Simulation summary

1. Ca6As2Cl3Br3 (Pmmm): HSE calculated E_g (direct) 2.513 eV